* TiAl2 (space group Cmmm), (100) surface, slab thickness = 7.9 Å: PBE average nearest-neighbor distance 2.754 angstrom, slab thickness between the outermost nuclei 6.097 angstrom, minimum nearest-neighbour distance 2.732 angstrom
* hcp Pb (space group P6_3/mmc), (10-10) surface, slab thickness = 9.0 Å: PBEsol average nearest-neighbor distance 3.355 angstrom, slab thickness between the outermost nuclei 6.598 angstrom, minimum nearest-neighbour distance 3.333 angstrom
* TaWN2 (space group P-6m2), (11-20) surface, slab thickness = 8.7 Å: PBE average nearest-neighbor distance 2.127 angstrom, slab thickness between the outermost nuclei 7.184 angstrom, minimum nearest-neighbour distance 2.039 angstrom
* wulfenite (PbMoO4) (space group I41/a), (001) surface, 6.0 Å film: r²SCAN average nearest-neighbor distance 1.886 angstrom, slab thickness between the outermost nuclei 4.697 angstrom, minimum nearest-neighbour distance 1.725 angstrom
* Sc2TiSiO7 (space group Cm), (010) surface, 8.8 Å film: PBE average nearest-neighbor distance 1.784 angstrom, slab thickness between the outermost nuclei 7.740 angstrom, minimum nearest-neighbour distance 1.631 angstrom
* HfSnSe2S2, sheet: PBE average nearest-neighbor distance 2.609 angstrom, vertical height h between the lowest and highest atoms 3.269 angstrom, lattice parameter a 7.435 angstrom, cell length b 7.546 angstrom, average bond length from S to its 3 closest atoms 2.595 angstrom, average bond length from Se to its 3 closest atoms 2.715 angstrom
* Ni2PAs (space group P-6m2), (11-20) surface, 8.7 Å film: PBEsol average nearest-neighbor distance 2.255 angstrom, slab thickness between the outermost nuclei 7.265 angstrom, minimum nearest-neighbour distance 2.160 angstrom
* bcc Fe, (111) surface, slab thickness = 4.0 Å: PBEsol (remark: doubtful) average nearest-neighbor distance 2.285 angstrom, minimum nearest-neighbour distance 2.259 angstrom